1. 4H-SiC, defect pair of vanadium replacing silicon and scandium replacing silicon, 4H polytype, charge state +1, S = 1/2, both on quasi-cubic Si sites, approximately C1 symmetry: HSE06 net unpaired spin on all carbon atoms combined 0.87 electrons, net unpaired spin on all scandium atoms combined 0.10 electrons, net unpaired spin on all silicon atoms combined 0.03 electrons, net unpaired spin on all vanadium atoms combined -0.01 electrons